Calculations on molybdenum sulfide selenide (P-3m1) (+0.8% isotropic strain within the (0001) plane) with DFT-LDA yield a hole mass (harmonic mean over directions) of 0.806 m_e. With GLLB-SC, we obtain for Ga6P5As (P-4m2) a hole mass (harmonic mean over directions) of 0.227 m_e. Calculations on ordered Sn0.75Ge0.25O (Cm) with GLLB-SC (remark: doubtful: the cell's symmetry or starting geometry may have kept it from a lower structure) yield a hole mass (harmonic mean over directions) of 1.086 m_e. With r2SCAN+rVV10, we obtain for a 2D sheet of ordered Mo0.25W0.75S0.5Se1.5 (biaxially strained in plane by +2%) a hole mass (harmonic mean over directions) of 2.386 m_e, an energy relative to the unstrained cell of 11.95 meV/atom and a mean in-plane stress, positive in tension of 3.041 N/m. With DFT (PBE), we obtain for NaLuTi2O6 (Amm2) (pressure: 2.5 GPa) a hole mass (harmonic mean over directions) of 1.543 m_e. With r2SCAN meta-GGA, we obtain for anatase-type ZrO2 (I41/amd) (-3% biaxial strain in the (110) plane) (remark: doubtful) a hole mass (harmonic mean over directions) of 1.760 m_e. Calculations on monoclinic HfO2 (P21/c) with DFT (PBEsol) yield a hole mass (harmonic mean over directions) of 2.332 m_e. With DFT-LDA, we obtain for ZnSnO2 (Pmm2) (remark: doubtful) a hole mass (harmonic mean over directions) of 1.496 m_e.